First-principles data

| Crystal | Symmetry | Case | Theory | Remark | Result |
|---|---|---|---|---|---|
| Pb2FeTaO6 | P4/mmm | +0.8% biaxial strain in the (001) plane | HSE06 | not the ground state | magnetization M 0.50 μB/atom |
| FeCo3Ni3Ge | P4mm | - | PBEsol | - | magnetization M 0.93 μB/atom |
| AgZn3 | P-6m2 | +3.6% (0001) biaxial strain | r2SCAN | doubtful | density of electronic states g(E) within roughly 0.2 eV on either side of the Fermi level 0.237 states/eV per atom; mean Fermi velocity ⟨v_F⟩ 10.96 10⁵ m/s; strain energy per atom 19.23 meV/atom |
| Sn2SiC3 | Cm | - | PW91 | - | density of electronic states g(E) within roughly 0.2 eV on either side of the Fermi level 0.234 states/eV per atom |
| PtPdGeSi | Pm | - | PBE | - | density of electronic states g(E) within roughly 0.4 eV on either side of the Fermi level 0.262 states/eV per atom |
| CdI2-type MgI2 | P-3m1 | -2% (0001) biaxial strain | LDA | - | calculated smallest valence-to-conduction band gap at the same k-point 4.034 eV |
| CdCuGeSiO6 | R3 | - | PBEsol+D3(BJ) | - | calculated energy band gap 0.00 eV |
| La2O3 | P-3m1 | +1.2% biaxial strain in the (10-10) plane | r2SCAN+D4 | - | lowest Γ-point phonon frequency excluding acoustic modes (imaginary reported as negative) 101.0 cm⁻¹ |